Simulation summary

Q: What does HSE06 hybrid DFT give for interstitial H in amorphous In-Ga-Zn oxide (In:Ga:Zn = 5:1:3) (mean over samples) (remark: a learned potential made the glass; the activation energy is too high, to judge by measurements)?
A: The minimax barrier for long-range diffusion starting at the lowest-energy site, charge state +1 is 1.52 eV.

Q: What does binary-encounter-Bethe (BEB) theory on Hartree-Fock orbitals with an ωB97M-V threshold give for gaseous C3H8 (name: propane) (remark: not checked against measurements; its ionization threshold is unsure)?
A: The peak position of the electron-impact ionization cross section is 75 eV.